Computed values

hybrid DFT (HSE06) predicts that an interstitial N2 molecule in amorphous InGaZnO4 of low density (5.24 g/cm³) (mean over sites beside voids) (remark: a learned potential made the glass; not checked against measurements; a lower hop is often missed; one hop doesn't show how mobile it is; the sites that gave a value needn't be typical) has a lowest single-hop barrier (charge 0, N2 moves to another place) of 1.84 eV.